{"formula": "Mg substituting for Ir at the Σ3 (111)[1-10] symmetric tilt grain boundary in IrAl with the CsCl structure", "case": "substituting on the most open Ir site, one solute atom per 0.62 nm²", "xc": "DFT (r2SCAN)", "remark": "not checked against measurements", "segregation energy from a substitutional site in bulk IrAl (negative if bound) [eV]": -0.85}
{"formula": "Ir_Al substitutional defect at the coincidence interface between IrAl(110) and O-terminated SiO2(0001) (α-quartz)", "case": "substituting on the most compressed Al site, one antisite atom per 1.27 nm², matched at 10:6 surface cells, rotated by 0°, SiO2 strained by 1.4% and -0.6%", "xc": "DFT (r2SCAN)", "remark": "not checked against measurements; an idealized interface, with no sites tried inside the SiO2; the partner has distorted; the host has moments that may be an artifact", "segregation energy from a substitutional site in bulk IrAl (negative if bound) [eV]": 1.18}